First-principles data

Q: What does DFT (r2SCAN) give for the rubidium sulfide Rb14S [R-3, No. 148]?
A: The density is 1.57 g/cc and the cohesive energy (E_coh) is 1.11 eV/atom.

Q: What does DFT (r2SCAN) give for BaTbMn2O5 [P4/mmm] (remark: 4f moments left out)?
A: The maximum magnetic moment on an individual atom is 3.54 μB, the magnetic polarization J is 0.00 T, the magnitude of the spin polarisation P at the Fermi energy is 0.0 % and the energy of the lowest non-ferromagnetic order relative to the ferromagnetic state is -135 meV per magnetic atom.

Task: estimate the DFT (PBE) result for intermetallic NaIn2Pb [P4/mmm, No. 123].
Answer: cell volume per atom 27.7 A^3/atom

Task: estimate the r2SCAN+rVV10 result for Hg3Ga2S2Br4 [C2/m, No. 12].
Answer: cell volume per atom 28.0 A^3/atom

Q: What does DFT (r2SCAN) give for intermetallic Hf2RuPdSn2 [P-4m2, No. 115]?
A: The formation energy is -0.56 eV/atom.

Task: estimate the DFT (r2SCAN) result for TiH (titanium monohydride) [Fm-3m, No. 225].
Answer: cell volume per atom 9.1 A^3/atom

Q: What does DFT (r2SCAN) give for Pd3Ge [Pbam]?
A: The density is 10.48 g/cc, the ΔE vs. competing phases is 152 meV atom⁻¹, the cohesive energy (E_coh) is 4.33 eV/atom and the total DOS at the Fermi energy is 0.40 per eV per atom.

Task: estimate the DFT (r2SCAN) result for intermetallic Rb3Ga5Al4 [I-4m2, No. 119].
Answer: calculated band gap Eg 0.22 eV

Task: estimate the hybrid DFT (HSE06) result for Ba2HfPoO6 [R-3, No. 148].
Answer: calculated band gap Eg 4.01 eV

Task: estimate the DFT (PBEsol) result for intermetallic Y2MgSn [Fm-3m, No. 225].
Answer: net magnetic moment μ 0.00 μB per atom

Q: What does r2SCAN+rVV10 give for Cs2TiOF4 [Pna21]?
A: The density is 4.54 g/cc, the ΔE vs. competing phases is -14 meV atom⁻¹ and the cohesive energy (E_coh) is 5.02 eV/atom.

Task: estimate the DFT (r2SCAN) result for intermetallic MnCoAl2 [P4/mmm, No. 123].
Answer: net magnetic moment μ 0.64 μB per atom